Computed values

At the MS-PBEl level, the (110) surface of V8Ru (space group I4/mmm) (18.8 Å film) shows an average DOS within approximately ±0.2 eV of the Fermi level of 1.247 states/eV per atom. According to HSE06, the (11-20) surface of FrLuS2 (space group P63/mmc) (6.0 Å film) has an IP of 4.2 eV. At the HSE06 level, the (1 1 0) surface plane of Sr$_{2}$PtH$_{6}$ (space group Cmce) (7.7 Å slab) shows a specific surface energy of 0.6 J/m2. At the PBEsol level, the (11$\bar{2}$0) surface plane of Ru$_{2}$IrCo (space group P$\bar{6}$m2) (6.7 Å slab) shows an average DOS within approximately ±0.2 eV of the Fermi level of 1.424 states/eV per atom, a near-E$_{F}$ spin polarization of -5.56 % and a max. atomic spin moment m$_{s}$ of 1.648 μB.